First-principles data

a shorted capacitor of polar (Pca21) HfO2 (111) between Ru(0001) electrodes, 6 cation planes thick, hcp Ru strained to fit the film, abrupt single-domain model, polarization counted from cubic fluorite, with 1/2 F added for each outermost cation at its top interface, polarized toward the top interface, at the interface that the polarization points toward
functional: r2SCAN+rVV10
remark: not checked against measurements
2D density of F(film)···Ru(electrode) close contacts: 4.5 per nm²
min. contact length (film F to electrode Ru): 2.06 Å
average F(film)–Ru(electrode) contact distance: 2.09 Å
2D density of O(film)···Ru(electrode) close contacts: 6.7 per nm²
min. contact length (film O to electrode Ru): 2.19 Å
average O(film)–Ru(electrode) contact distance: 2.30 Å